Computed values

r2SCAN+D3(BJ) gives C$_{2}$N$_{4}$O$_{4}$Se$_{3}$ [C2/c] a V/N of 16 Å³ per atom. PBEsol gives IrNb$_{5}$ [C2/m] a lowest ω$_{opt}$(Γ) (< 0 if imaginary) of 115.3 cm-1. r²SCAN gives ReCuO$_{4}$ [I4$_{1}$cd] a polycrystalline shear modulus in the Voigt-Reuss-Hill approximation of 10.60 GPa, a VRH Young's modulus of 29.49 GPa, an elastic stiffness coefficient c$_{11}$ of 61.15 GPa, an elastic stiffness coefficient c$_{12}$ of 28.87 GPa and an elastic stiffness coefficient c$_{13}$ of 42.65 GPa. r²SCAN predicts that Ir$_{7}$CoRu$_{4}$ [C2] (-1.2% uniaxial strain along [010]) has a mean density of states in a window of roughly ±0.4 eV centred on E$_{F}$ of 0.936 states/eV per atom, a strain energy of 3.797 meV atom⁻¹ and a uniaxial tensile stress (negative in compression) of -7.535 GPa.